Simulation summary

| formula | symmetry | case | functional | remark | result |
|---|---|---|---|---|---|
| aqueous [Zn(C2H7NO)2(H2O)2]²⁺ | - | octahedral, singlet, ligand bound by 2 alcohol OH and 2 amine N, protonated at coordinated alcohol O ×2; ligand, in any protonation state: ethanolamine | ωB97M-V/SMD//B3LYP-D4 with no outer waters | - | lowest Wiberg bond order from Zn to the ligand's amine N 0.16; highest Wiberg bond order from Zn to the ligand's amine N 0.17; lowest Wiberg bond order from Zn to the ligand's alcohol OH 0.08; highest Wiberg bond order from Zn to the ligand's alcohol OH 0.09; Wiberg bond order from Zn to water 0.10 |
| ScIr3Si7 | R-3c, #167 | r²SCAN geometry | LAK + Boltzmann transport with a constant mean free path | not checked against measurements; its Fermi surface is small, so slight doping could change this greatly | transverse orbital magnetoresistance Δρ/ρ (averaged over three axes, with field times mean free path at 100 T nm) 2.5 %; transverse orbital magnetoresistance Δρ/ρ (averaged over three axes, with field times mean free path at 1000 T nm) 180 %; longitudinal orbital magnetoresistance Δρ/ρ (averaged over three axes, with field times mean free path at 100 T nm) 0.47 %; longitudinal orbital magnetoresistance Δρ/ρ (averaged over three axes, with field times mean free path at 1000 T nm) 11 % |
| Br-atom loss on electron ionization of gaseous POBr2 (products: POBr⁺ + Br + 2 e⁻) | - | - | CCSD(T)//ωB97X-D3(BJ) | not checked against measurements | thermochemical threshold energy at 0 K 11.65 eV |
| MoF3* dissociation to MoF2* and F* on the Mo/N termination of β-Mo2N(001) | - | - | r2SCAN+rVV10//rev-vdW-DF2 | this method puts whole depositions too far uphill | reaction energy (each species adsorbed separately) 0.06 eV |
| single Ni adatom on clean TiN(100) | - | - | r2SCAN+rVV10 | this method missed its lab check on barriers | hopping diffusion barrier in the easiest direction 0.468 eV |
| the reaction cyclo[CCHCH2CHCHCHCHCH]* → cyclo[CCCH2CHCHCHCHCH]* + H* on Si-terminated IrSi(011) (axes b < a < c) | - | - | harmonic transition-state theory on rev-vdW-DF2 | this method missed its lab check on barriers | log10 of the forward rate constant in s⁻¹ (200 °C) 4.9; log10 of the forward rate constant in s⁻¹ (300 °C) 6.6; log10 of the forward rate constant in s⁻¹ (400 °C) 7.9; log10 of the backward rate constant in s⁻¹ (300 °C, per site at unit coverages) 5.6 |
| clean Si(001)-(2×1) surface with As as the topmost atomic layer | - | reaction C (adatom) + As (top layer) → C (top layer) + As (adatom) (incorporation of an adatom), 2.36 nm² slab cell | rev-vdW-DF2//r2SCAN+rVV10 | not checked against measurements | incorporation energy (negative if favourable) -0.69 eV |
| H3PO4-mediated hydrolytic Si-O cleavage of SiF3-OB(OH)2 (a cluster representing borosilicate glass) in water | - | 3 additional explicit H₂O, etchant at 1 mol L⁻¹, associative reaction path | r2SCAN-D4/SMD//B3LYP-D4 | this method missed its lab check | Gibbs energy of the reactant complex relative to the separated reactants (25 °C) 15.1 kJ/mol; Gibbs energy of the first transition state relative to the separated reactants (Si-O forms, 25 °C) 28.1 kJ/mol; Gibbs energy of the first intermediate relative to the separated reactants (adduct, 25 °C) 11.5 kJ/mol; Gibbs energy of the second intermediate relative to the separated reactants (adduct, 25 °C) -0.3 kJ/mol; Gibbs energy of the third intermediate relative to the separated reactants (adduct, 25 °C) 31.1 kJ/mol; Gibbs energy of the fourth transition state relative to the separated reactants (Si-O breaks, 25 °C) 34.4 kJ/mol |
| β-Si3N4 | - | Ta(i) defect, charge +3, spin 1, about S6 symmetry, nucleus: N with 3 Si at 1.69 to 1.74 Å, 4.47 Å from the atom with the most spin, mean of 6 alike | r2SCAN on HSE06 geometries | in a test radical the isotropic part was over 25% off the all-electron value | isotropic ¹⁴N hyperfine coupling a 0.63 MHz; axial ¹⁴N hyperfine coupling b (A∥ = a + 2b) 0.16 MHz |
| Au | Fm-3m, #225 | ISF lying in the (111) plane, 2% in-plane biaxial tension (strain) | r²SCAN | rough | expansion normal to the fault 0.06 Å |
| InGaZnO4 | P2/m | Mn on Ga's site, Ga and Zn ordered in rows, charge 0, spin 2, about Cs symmetry, nucleus: Ga with 5 O at 1.87 to 2.18 Å, 3.33 Å from the atom with the most spin, mean of 2 alike | r2SCAN on HSE06 geometries | - | quadrupole coupling eQVzz/h of ⁶⁹Ga 11.2 MHz; net spin on the atom (in its Voronoi cell) 0.006 electrons |
| gaseous Mo(C2H4)(CO)2 | - | name: dicarbonyl(ethylene)molybdenum | ωB97M-V without VV10//ωB97X-D3(BJ) | not checked against measurements | mean static electronic polarizability 14.8 Å³ |
| Ga2O3 | C2/m, #12 | brittle cleavage parallel to the (100) crystallographic plane, β-Ga2O3 structure, b < c < a, β = 104°, cleaved between atomic layers 1.83 Å apart, both surfaces O-terminated | r²SCAN | not checked against measurements | relaxed work of separation (both faces together, in the 1×1 cell) 1.36 J/m²; rigid work of separation (both faces together, unrelaxed) 1.817 J/m²; peak traction (in rigid separation) 16.2 GPa; opening at the peak traction 0.38 Å; rigid work of separation per broken bond 1.00 eV |
| gas-phase ion-pair formation e⁻ + HfH(NMe2)2 → HfH(NMe2)⁺ + NMe2⁻ + e⁻ | - | - | ωB97M-V//ωB97X-D3(BJ) | not checked against measurements | thermochemical threshold energy at 0 K 9.81 eV |
| Mo(110) (clean surface) | - | reaction Hf(NMe2)4 → C8H23HfN4* + H* (by C-H scission; Hf(NMe2)4 = tetrakis(dimethylamido)hafnium) at a full inhibitor layer of trimethoxy(propyl)silane (bound by Si(nPr)(OMe)3 → SiC5H13O2* + CH2O* + ½ H2; 2.0 per nm²), A = 1.54 nm², P = 10 Pa | transition-state theory on r2SCAN+rVV10 | not checked against measurements; the inhibitors move aside, over an unknown barrier; with estimated vibrations | Arrhenius activation energy of the reaction from the adsorbed state (250 °C) 0.89 eV; log10 of the prefactor of the reaction from the adsorbed state in s⁻¹ (250 °C) 9.1; log10 of the rate constant of the reaction from the adsorbed state in s⁻¹ (250 °C) 0.6; log10 of the reverse rate constant in s⁻¹ (250 °C) 1.8; log10 of the reaction probability per collision (250 °C) -12.0 |
| a-Si2N2O (NH2: 1.7 nm⁻², OH: 3.4 nm⁻², NH: 3.4 nm⁻²) | - | tricarbonyl(trimethylenemethane)ruthenium adsorbed on a full inhibitor layer of (dimethylamino)trimethylsilane (bound by SiMe3(NMe2) + H* → SiC3H9* + C2H7N; 2.5 per nm²), lateral cell area: 1.18 nm² | r2SCAN+rVV10 | one patch of a glass that a learned potential made; the slab has a lower form | shortest distance from the molecule's O to an inhibitor's H 2.47 Å; height of the precursor's Ru above the undisturbed layer's top heavy atom 1.9 Å; net Bader charge of the adsorbed molecule -0.02 e |
| CuAl2 | I4/mcm, #140 | Cu–Al vacancy pair | r²SCAN | this method missed its lab check on diffusion in compounds | effective formation energy (stoichiometric crystal at 300 °C) 2.00 eV |
| adsorbate-free (111) surface of CoSi2 with Si/Co/Si as its top three atomic layers | - | N atom (bonded to 3 Si, and to Si of the surface) of intact adsorbed trisilylamine, surface coverage 0.91 nm⁻² | r2SCAN on r2SCAN+rVV10 geometries | at best metastable, as a reacted form is lower | Bader charge of N (ground state) -2.34 e; Bader charge of N (with the core hole, counting its charge) -1.82 e; adsorbate's gain of Bader electrons with the core hole (which overstates the charge transfer) 0.47 |
| 4H-SiC | - | Fe(Si) defect, lowest-energy configuration for each charge state | DD-r2SCAN | the spin is unsure; not checked against measurements | transition level above valence band (+1/0) 0.68 eV; pressure coefficient of the transition level's height above the valence band (+1/0) 7 meV/GPa; pressure coefficient of the transition level's depth below the conduction band (+1/0) -4 meV/GPa |
| diamond-cubic Ge | Fd-3m | Ca on Ge's site, charge -2, Ca relaxed off the site, like an interstitial beside a vacancy, no free-carrier scattering, 1e20 defects/cm³ | r2SCAN + T-matrix and Boltzmann transport | this method missed its lab check on dopants that give free carriers | mean phonon-defect scattering rate (0.5 THz) 0.24 ns⁻¹; mean phonon-defect scattering rate (1 THz) 5.2 ns⁻¹; mean phonon-defect scattering rate (1.5 THz) 150 ns⁻¹; mean phonon-defect scattering rate (2 THz) 130 ns⁻¹; mean phonon-defect scattering rate (3 THz) 100 ns⁻¹; mean phonon-defect scattering rate (4 THz) 75 ns⁻¹ |
| amorphous Al2O3 surface bearing 7.2 OH groups per nm² | - | reaction [C6H6N]* + MoOF4 → F* + [C6H6N]MoOF3 at a full inhibitor layer of aniline (bound by aniline + OH* → C6H6N* + H2O; 4.5 per nm²), less one molecule per cell,, lateral cell area: 1.11 nm² | HSE06-D3(BJ)//r2SCAN+rVV10 | not checked against measurements; in the adsorbed product the ligand only bridges to the surface; its electronic state is in doubt; one patch of a glass that a learned potential made; the slab has a lower form | reaction energy (from the separated reactants to the adsorbed products) -0.25 eV |
| Cu2O(100) with 5.6×10¹⁴ cm⁻² bridging OH (copper native oxide model) | - | reaction O-[C4H12NSi]* + MoCl5 → O-MoCl4* + [C4H12NSi]Cl at a full inhibitor layer of bis(dimethylamino)dimethylsilane (bound by SiMe2(NMe2)2 + H* → SiC4H12N* + C2H7N; 1.4 per nm²), lateral cell area: 1.43 nm² | rev-vdW-DF2//r2SCAN+rVV10 | not checked against measurements | transition-state energy (relative to the separated reactants) 0.39 eV; activation barrier (from the adsorbed state) 1.90 eV; reaction energy (from the separated reactants to the adsorbed products) -0.94 eV; reaction energy (from the separated reactants to the separated products) -1.22 eV |
| Pca2₁ ZrO2 with 6.25% Mg on cation sites, compensated by vacancies on 3.12% of O sites | - | no applied stress, one SQS realization with cell contents Zr30Mg2O62 | r2SCAN+rVV10 | linear only in small fields | mean static permittivity (at fixed strain) 28.6; static permittivity along the long axis a (at fixed strain) 20.6; static permittivity along b (at fixed strain) 26.4; static permittivity along the polar axis c (at fixed strain) 38.9 |
| α-cristobalite SiO2(101) surface with a single-silanol density of 4.9 nm⁻² | - | reaction O-Sn(NMe2)3* + H → O-Sn(NMe2)2* + HNMe2 (ligand's removal by a hydrogen atom; following O-H* + Sn(NMe2)4 → O-Sn(NMe2)3* + HNMe2; the grafted Sn is bonded to one O of the surface), 1.63 nm² slab cell | HSE06-D3(BJ)//r2SCAN+rVV10 with a CCSD(T) cluster correction | not checked against measurements; a barrierless path may exist; a lower path may exist | transition-state energy (relative to the separated reactants) 0.12 eV; reverse barrier (from the adsorbed products) 2.53 eV |
| TiN/o-Hf0.5Zr0.5O2/TiN stack in short circuit ((001)-oriented Pca2_1 film, Ti-terminated (111) electrodes) | - | monodomain ordered-alloy film 8 cation layers thick, rock-salt TiN strained into registry with it, atomically sharp interfaces, cubic fluorite taken as zero polarization, O added to the top interface at 1/6 per outermost cation, Pup state (toward the top electrode) | LDA on r2SCAN+rVV10 geometries | the same calculation in HSE06 missed its lab check; sensitive to spin | electron barrier (interface that the polarization points away from) 0.69 eV; electron barrier (interface that the polarization points toward) 0.72 eV; hole barrier (interface that the polarization points away from) 3.29 eV; hole barrier (interface that the polarization points toward) 3.26 eV |
| Ru substituting for Al at the Σ3 (112)[1-10] symmetric tilt grain boundary in CsCl-type NiAl | - | one solute atom per 0.80 nm² | r²SCAN | not checked against measurements; a lower, rearranged form isn't counted | segregation energy from a substitutional site in bulk NiAl (negative if bound) (most stable site) -0.54 eV |
| unimolecular decomposition of HfCl3(OAc)(g) to HfCl2(OAc)(g) and Cl(g) | - | - | PBE0-D3(BJ)//ωB97X-D3(BJ) | not checked against measurements | bond dissociation energy at 0 K 5.15 eV |
| conversion of Ti(CH3CH(CH2)CH3)I3* to TiI3* plus CH3CH(CH2)CH3* on the Al3Ti(110) slab terminated by aluminum | - | - | rev-vdW-DF2 | the program warned about an electronic state | Ti-C distance in the transition state (breaking bond) 3.02 Å; magnitude of the transition state's imaginary frequency (rigid slab) 53 cm-1; net Bader charge on the adsorbate in the transition state -1.50 e; zero-point correction to the forward barrier -0.01 eV |
| HCN* decomposition into CH* and N* on ruthenium (0001) precovered with 9.8 CH nm⁻² | - | simulation cell of 1.02 nm² in the surface plane | rev-vdW-DF2 | this method missed its lab check on clean surfaces' barriers | activation barrier from the adsorbed reactant 0.80 eV; reverse activation barrier from the separately adsorbed products 1.47 eV; energy of the transition state less that on the clean surface, both relative to the gas 0.80 eV |
| zinc-blende SiGe | F-43m | Ga on Si's site next to a vacancy of Si, an ordered alloy, net spin 0 μB at charge +1 and 1 μB at charge 0 | HISS | the same atoms are lower as another defect; such values missed their lab check | relaxation energy (charge +1, from the geometry of charge 0) 0.11 eV; Huang Rhys factor (charge +1, from the geometry of charge 0) 8.8; effective phonon energy (charge +1, along the +1/0 configuration coordinate) 12 meV; relaxation energy (charge 0, from the geometry of charge +1) 0.13 eV; Huang Rhys factor (charge 0, from the geometry of charge +1) 9.9; effective phonon energy (charge 0, along the +1/0 configuration coordinate) 13 meV |
| O substituting for one Si atom in the top layer of the Ni/Si-terminated NiSi(111) surface | - | lattice parameters b < a < c, O moves off the lattice site on relaxation | BEEF-vdW on rescaled rev-vdW-DF2 geometries | the same calculation in rev-vdW-DF2 missed its lab check on pure metals | substitution energy (O taken from gaseous H2O minus H2, Si returned to solid Si) 0.23 eV |
| product complex of the gas-phase protolysis Rh(CH2CHCH2)3 + (CH3)3CNH2 → Rh((CH3)3CNH)(CH2CHCH2)2 + CH3CHCH2 | - | in the singlet electronic state | ωB97X-D3(BJ) | - | Rh-C distance (bond that the reaction breaks) 2.26 Å; Rh-C Mayer bond order (bond that the reaction breaks) 0.97; H-N distance (bond that the reaction breaks) 4.69 Å; H-N Mayer bond order (bond that the reaction breaks) 0.00; Rh-N distance (bond that the reaction forms) 2.09 Å; Rh-N Mayer bond order (bond that the reaction forms) 0.65 |